First-principles data

According to PBEsol, the band of the rock of CH3 bonded to Si (mixed with the Si-C stretch of CH3 bonded to Si; the 3rd highest in wavenumber of 3 such; one mode per cell) at the reacting site before the step O-H* + HfCl4 → O-HfCl3* + HCl on SiO2(101) (α-cristobalite) terminated by 2.4 OH and 2.4 trimethylsilyloxy groups per nm² (cell area 1.6 nm²) (remark: not checked against measurements; one of several forms of this termination; rough, from few k-points) has an IR band intensity per simulation cell (sum over both field directions parallel to the surface) of 24 km/mol.